Computed values

orthorhombic CaSO4 [Pmn21] by r²SCAN shifted to the HSE06 gap → direct absorption onset at α = 1 μm⁻¹ 8.77 eV, calculated excess of the optical onset over the energy gap 0.87 eV, direct absorption onset at α = 10 μm⁻¹ 8.90 eV, direct optical absorption coefficient α at λ = 589 nm 0.00 per μm, η_max of an ideal 0.5 μm thick solar cell (direct transitions only) 0.0 %
KYGeCl6 [P-31c] by r²SCAN+rVV10 shifted to the HSE06 gap → direct absorption onset at α = 1 μm⁻¹ 5.17 eV, calculated excess of the optical onset over the energy gap 0.02 eV, direct absorption onset at α = 10 μm⁻¹ 5.17 eV, direct optical absorption coefficient α at λ = 589 nm 0.00 per μm, η_max of an ideal 0.5 μm thick solar cell (direct transitions only) 0.0 %
orthorhombic TbBO3 [Ama2] by r²SCAN shifted to the HSE06 gap (remark: 4f levels left out) → direct absorption onset at α = 1 μm⁻¹ 7.03 eV, calculated excess of the optical onset over the energy gap 0.79 eV, direct absorption onset at α = 10 μm⁻¹ 7.57 eV, direct optical absorption coefficient α at λ = 589 nm 0.00 per μm, η_max of an ideal 0.5 μm thick solar cell (direct transitions only) 0.0 %
orthorhombic rubidium sodium niobium selenide Rb2NaNbSe4 [Fddd] by r²SCAN+rVV10 shifted to the HSE06 gap → direct absorption onset at α = 1 μm⁻¹ 2.95 eV, calculated excess of the optical onset over the energy gap 0.19 eV, direct absorption onset at α = 10 μm⁻¹ 3.12 eV, direct optical absorption coefficient α at λ = 589 nm 0.00 per μm, η_max of an ideal 0.5 μm thick solar cell (direct transitions only) 5.6 %